Computed values

| Formula | Symmetry | Theory | Enthalpy of formation [eV per atom] |
|---|---|---|---|
| AuCu5 | P-62m | PBEsol | 0.00 |
| Mg4PdCu | #97 | BEEF-vdW | -0.31 |
| Cu3GeN | Pm-3m | r²SCAN+SOC | 0.43 |
| Sr3Hf3Sb2P4 | P-1 | PET-MAD-S 1.6 (machine-learned potential) | -1.22 |